Crystal & Space group & Theory & Result \\
\hline
AlSiCN & Pmc21 & r2SCAN+rVV10 & crystallographic density D$_x$ 3.25 g/cm³; decomposition energy ΔE$_d$ (compound minus competing phases) 122 meV/atom; atomisation energy per atom 6.15 eV/atom \\
MoMnB2 & Amm2, orthorhombic & r2SCAN & crystallographic density D$_x$ 7.49 g/cm³; decomposition energy ΔE$_d$ (compound minus competing phases) 8 meV/atom; atomisation energy per atom 5.80 eV/atom; DOS at the Fermi level 0.22 per eV per atom \\
Se$_2$O$_5$ & P2$_1$/c & r2SCAN+rVV10 & crystallographic density D$_x$ 3.72 g/cm³; decomposition energy ΔE$_d$ (compound minus competing phases) 80 meV/atom; atomisation energy per atom 3.38 eV/atom \\
Ti$_5$Ge$_4$ & Pnma & r2SCAN & crystallographic density D$_x$ 6.12 g/cm³; decomposition energy ΔE$_d$ (compound minus competing phases) -22 meV/atom; atomisation energy per atom 5.06 eV/atom; DOS at the Fermi level 0.52 per eV per atom \\